Calculated properties

compound	case	theory	remark	segregation energy from its most stable site in bulk Ru (negative if bound) [eV]
O diffusion along the coincidence interface between Ru (0001) and the Ti-terminated (111) face of TiN	16:13 surface unit cells, twist angle 13.9°, in-plane strain in TiN of 0.3% and 0.3%	r2SCAN	this method missed its lab check; an idealized interface	-3.74
diffusion of Zn along the (10-12)[1-210] symmetric tilt GB in hcp Ru	-	RPBE	the same calculation in r2SCAN missed its lab check	-0.48
O diffusion along the coincidence interface of Ru(0001) with O-terminated α-quartz SiO2(0001)	13:4 surface unit cells, twist angle 13.9°, in-plane strain in SiO$_{2}$ of -0.9% and -0.9%	r2SCAN	this method missed its lab check; an idealized interface; some host atoms leave their sites in the lowest form	-3.42